How well do first-principles methods describe α-Mg3As2?

Density. Calculations give 3.16 g/cm³ with r2SCAN+rVV10, 3.13 g/cm³ with r2SCAN and 3.14 g/cm³ with r2SCANh. In the lab it is 3.148 g/cm³ (Mn2O3 type).